Compound  Space group  Functional  Remark  Formation energy [eV per atom]  measured
AgCuO2  C2/m  DFT-LDA  doubtful: it includes the strain energy of another functional's geometry  -0.46  -
wurtzite AlN  -  PET-OMAD-S (machine-learned potential)  -  -1.49  formation enthalpy = -318.4 kJ/mol (wurtzite, 300 K)
RuNi7Si4  C2/m  DFT (PBEsol)  -  -0.59  -
W3S4Se2  Cm  r2SCAN+rVV10  doubtful: it includes the strain energy of another functional's geometry  -0.84  -
LaYS3  P3m1  DFT (PBEsol)  -  -2.10  -
AgMg2GaSe4  Pmn21  PET-MAD-S 1.6 (machine-learned potential)  -  -1.00  -
Sr7CaIn2Bi2  Fmm2  PBE+SOC  doubtful: it includes the strain energy of another functional's geometry  -0.57  -
Sn2S3Se  Pmc21  MACE-MPA-0+D3(BJ) (machine-learned potential)  -  -0.52  -